Computed values

| Compound | Symmetry | Case | Functional | Density of states within about 0.4 eV of the Fermi energy [states/eV per atom] |
|---|---|---|---|---|
| Li3Au | Fm-3m | neutral Au-on-Li antisite (Au_{Li}) (next to 8 Li), supercell of 32 atoms | PBEsol | 0.333 |
| ThPd4Al8 | I4/mmm | Zn substituting for Pd, 25% Zn | LDA | 0.324 |